amorphous InGaZnO₄ with a low mass density of 4.75 g cm⁻³, O atom (bonded to 1 Ga and 2 Zn; 2.66 Å from the defect) at an O vacancy holding two H (charge 0; as two H on metals; the missing O was bonded to 1 In and 3 Zn; nearest metals Zn at 1.9 Å, In at 2.0 Å, Zn at 2.1 Å, Zn at 2.9 Å and Zn at 3.1 Å)
functional: LAK on r2SCAN geometries
remark: such values missed their lab check; a learned potential made the glass
C_Q (e²qQ/h) of ¹⁷O: 4.78 MHz

isolated slab with 5 metal-atom layers built from bulk antipolar Pbca HfO₂ in the (100) orientation, clean slab, indexed to a 10.0 × 5.2 × 5.0 Å bulk cell
functional: r2SCAN on r2SCAN+rVV10 geometries
remark: not checked against measurements
surface formation energy (mean of both faces): 2.18 J/m2
energy with respect to the bulk monoclinic (P21/c) phase: 758.2 meV per cation
E_rel of the parent crystal (reference: bulk monoclinic P21/c): 44.1 meV per cation
magnitude of the vacuum-level step across the film: 0.23 eV

Ru(EtCp)(dmpd) adsorbed on Ru(10-15), dmpd: 2,4-dimethylpentadienyl
functional: detailed balance with unit sticking on rev-vdW-DF2
remark: this method missed its lab check on binding energies
log10 of the rate constant for desorption in s⁻¹ at 200 °C: -26.4
log10 of the rate constant for desorption in s⁻¹ at 300 °C: -18.7
log10 of the rate constant for desorption in s⁻¹ at 400 °C: -13.3

a-SiO₂ (4.1 OH/nm²), bis(ethylbenzene)molybdenum adsorbed on a full inhibitor layer of bis(dimethylamino)dimethylsilane (bound by SiMe2(NMe2)2 + H* → SiC4H12N* + C2H7N; 2.1 per nm²), less one molecule per cell,, surface cell area 1.45 nm², p = 10 Pa
functional: transition-state theory on optB88-vdW//r2SCAN+rVV10
remark: not checked against measurements; one patch of a glass that a learned potential made; the reference layer relaxed to a lower form; the slab has a lower form; with estimated vibrations
log10 of the equilibrium fractional coverage of the molecular (non-dissociated) precursor state at 250 °C, ignoring its reactions: -3.2

alpha-germanium, Pt_Ge, at the measured lattice, charge -2, atom: Ge with 1 Pt at 2.37 Å and 3 Ge at 2.42 to 2.46 Å, 2.4 Å from the defect
functional: HSE06 ΔSCF on r2SCAN geometries
remark: such values missed their lab check; one k-point can split like atoms by about 0.3 eV
Ge 2p core-level shift (CLS) referenced to the ideal bulk crystal: -0.97 eV

the reaction Mo(PhMe)2(g) + 28/3 O3(g) → Mo(s) + 14 CO2(g) + 8 H2(g)
functional: r2SCAN+rVV10//rev-vdW-DF2
remark: this method missed its lab check, putting depositions too far uphill
electronic contribution to the reaction energy: -70.94 eV
ΔG_rxn (200 °C, each gas at 1 bar): -79.00 eV
ΔG_rxn (300 °C, each gas at 1 bar): -80.48 eV
ΔG_rxn (400 °C, each gas at 1 bar): -81.97 eV

bare W(110), bis(cyclopentadienyl)dimethylhafnium adsorbed on a full inhibitor layer of acetylacetone (enol) (bound by Hacac → C5H7O2* + ½ H2; 2.7 per nm²), 1.48 nm² cell
functional: transition-state theory on r2SCAN+rVV10
remark: not checked against measurements; with estimated vibrations
activation energy of non-dissociative desorption at 250 °C (Arrhenius): 0.57 eV
log10 of the frequency factor for molecular desorption in s⁻¹ at 250 °C: 17.8
log10(k_des/s⁻¹) for molecular desorption at 150 °C: 11.0
log10(k_des/s⁻¹) for molecular desorption at 250 °C: 12.3

gas-phase dissociative ionization e⁻ + Ti(vinyl)4 → Ti(vinyl)3⁺ + C2H3 + 2 e⁻
functional: ωB97M-V//ωB97X-D3(BJ)
remark: not checked against measurements
minimum energy thermochemically required for the reaction at 0 K: 8.75 eV

2H-WSe2 (space group P63/mmc), P on Se's site next to interstitial H, 2H polytype, at the measured lattice, charge 0, C3v symmetry, atom: the defect's H, with 1 P as neighbours
functional: r²SCAN
single-atom spring constant k_max along the stiffest direction with all other atoms clamped: 21.5 eV/Å²
on-site IFC (intermediate axis, other atoms fixed): 1.46 eV/Å²
on-site IFC (softest axis, other atoms fixed): 1.44 eV/Å²
H − D isotopic difference in harmonic zero-point vibrational energy (ZPVE): 66 meV

Σ17 (223)[1-10] symmetric tilt grain boundary in rock-salt TiN
functional: LAK + Landauer transport
remark: the same calculation in r2SCAN missed its lab check on pure metals' clean boundaries
RA product: 1.16 fΩ m²
mean electron reflectance: 60.3 %
area-normalised Landauer conductance, G/A: 0.5202 ×10¹⁵ S/m²

H₂Se/Si(100)-p(2×2), clean surface with buckled dimers, coverage 0.85 per nm², reacted: split into SeH (on Si) and H (on Si), 1 Se-H bond opened
functional: HSE06-D3//r2SCAN+rVV10
remark: the same calculation in r2SCAN+rVV10 missed its lab check
adsorption energy with surface reaction, referenced to the gas-phase molecule (exothermic negative): -2.49 eV

CH₂NH(a) → CHNH(a) + H(a) on the (110) face of CsCl-prototype RuSi terminated by both Ru and Si
functional: optB88-vdW//rev-vdW-DF2
remark: the same calculation in rev-vdW-DF2 missed its lab check
intrinsic activation energy of the surface step, from the adsorbed reactant: 0.76 eV
E_TS − E(gas-phase reactant): -0.43 eV

wurtzite ZnO (space group P63mc), V on Zn's site, charge +3, no free-carrier scattering, 1e20 defects/cm³, averaged over directions
functional: r2SCAN + T-matrix and Boltzmann transport
remark: this method missed its lab check on dopants that give free carriers
lattice thermal conductivity at room temperature with defect scattering from the mass difference only: 47.3 W m-1 K-1

the aqueous equilibrium [Ti(OH)4(H2O)2] + C3H4O4 ⇌ [TiO(C3H2O4)(H2O)3] + 2 H2O, ligand, in any protonation state: malonate
functional: r2SCAN-D4/SMD//B3LYP-D4 with no outer waters
remark: not checked against measurements, and ωB97M-V/SMD's mean absolute error on binding constants is 8.1 log units
log10 equilibrium constant (25 °C): 7.0

gas-phase dissociative ionization e⁻ + TiCpCl → TiCp⁺ + Cl + 2 e⁻
functional: CCSD(T)//ωB97X-D3(BJ)
remark: not checked against measurements
minimum energy thermochemically required for the reaction at 0 K: 11.09 eV

β-gallium sesquioxide (space group C2/m), C_O-Ge_Ga complex, charge +1, on the O site with 3 Ga at 1.84 to 1.94 Å and the Ga site with 4 O at 1.84 to 1.87 Å, atom: Ga with 5 O at 1.95 to 2.20 Å and 1 C at 2.00 Å, 2.0 Å from the defect
functional: HSE06 ΔSCF on r2SCAN geometries
remark: such values missed their lab check, which had only other elements
ΔE_B(Ga 2p) relative to the same site in the perfect lattice: -0.10 eV
Ga 2p core-level binding energy shift relative to the average over Ga sites in the perfect crystal: -0.14 eV